First-principles data

compound	space group	functional	result
Sn₃MgTe₄	No. 123	r2SCAN+rVV10	shear modulus 29.9 GPa; Young's modulus 74.1 GPa; Poisson ratio 0.24; density 6.06 g/cm³; hydrostatic bulk modulus 47.3 GPa; universal anisotropy index 1.9
AuIrLa₂C	No. 123	DFT-r2SCAN	energy of formation -0.72 eV per atom